Simulation summary

Crystal	Symmetry	Functional	Result
BaMgAu	P-62m, no. 189	r²SCAN	nearest neighbours (Mg–Au) 2.87 Å; nearest neighbours (Ba–Au) 3.34 Å
NaTlHg2Cl8	P-1, no. 2	r2SCAN+rVV10	nearest neighbours (Hg–Cl) 2.37 Å; nearest neighbours (Tl–Cl) 2.53 Å; nearest neighbours (Na–Cl) 2.74 Å
LaFe3	R-3m	r²SCAN	nearest neighbours (Fe–Fe) 2.51 Å; nearest neighbours (La–Fe) 3.05 Å
K2NaCdI6	P1, no. 1	r2SCAN+rVV10	nearest neighbours (Cd–I) 2.78 Å; nearest neighbours (Na–I) 3.28 Å; nearest neighbours (K–I) 3.33 Å